Q: What does DFT (r2SCAN) give for CdZn5S4Se2 (space group P3m1)?
A: The frequency of the lowest Γ-point optical mode (negative values denote imaginary frequencies) is 31.42 cm⁻¹, the ⟨ε∞⟩ is 5.765 and the static refractive index n(0) averaged over directions is 2.401.

Task: estimate the AM05 result for Co4HfZrGe4 (space group Cmmm) (remark: doubtful: it includes the strain energy of another functional's geometry).
Answer: enthalpy of mixing ΔH_mix from the I4/mmm end members Co2ZrGe2 and Co2HfGe2 -0.181 meV/atom

Q: What does DFT-PBEsol give for AgZn4 (space group C2/m)?
A: The lattice constant a is 9.010 angstrom, the b is 2.808 angstrom, the unit cell dimension c is 6.565 angstrom, the ρ_calc is 8.445 g/cm3, the average nearest-neighbor distance ⟨dNN⟩ is 2.673 angstrom and the β (conventional cell) is 119.0 deg.

Task: estimate the DFT-PBEsol result for A15 Mo3Pt (space group Pm-3n).
Answer: bulk elastic modulus 292 GPa